{"compound": "H3PO4-mediated Si–N bond scission in the SiCN model cluster SiF3-NHSi(CH3)3 in water", "system": "3 added explicit waters, c(etchant) = 1 mol/L, along the associative path", "method": "r2SCAN-D4/SMD//B3LYP-D4", "remark": "this method missed its lab check", "free energy of the adduct INT4 relative to the isolated reactants at 25 °C [kJ mol⁻¹]": -39.5, "Gibbs free energy of the product complex relative to the separated reactants at 25 °C [kJ mol⁻¹]": -68.3}